{"compound": "Ca2CoIrO6", "space_group": "P-1", "method": "r²SCAN+U", "energy above hull [meV/atom]": 33, "density [g/cm³]": 6.14, "formation energy with spin-orbit coupling [eV/atom]": -2.024}
{"compound": "ThK2S3", "space_group": "No. 12", "method": "r²SCAN+rVV10", "energy above hull [meV/atom]": 0.0, "cohesive energy [eV/atom]": 4.89, "density [g/cm³]": 3.93, "formation energy with spin-orbit coupling [eV/atom]": -1.986}